Simulation summary

[PET-OMat-S (machine-learned potential)] Al4PAs2Sb in No. 111, under uniaxial strain of -1.2% in the [110] direction: lattice thermal conductivity (κxx + κyy + κzz)/3 at 300 K = 32.84 W/m-K, κL perpendicular to c at 300 K = 32.39 W/m-K, κph ∥ c at 300 K = 33.74 W/m-K, orientation-averaged phonon thermal conductivity at 300 K for isotopically pure material = 33.46 W/m-K
[PET-OMat-S+D3(BJ) (machine-learned potential)] InGa5N6 in No. 156: lattice thermal conductivity (κxx + κyy + κzz)/3 at 300 K = 85.48 W/m-K, κL perpendicular to c at 300 K = 101.8 W/m-K, κph ∥ c at 300 K = 52.92 W/m-K, orientation-averaged phonon thermal conductivity at 300 K for isotopically pure material = 99.41 W/m-K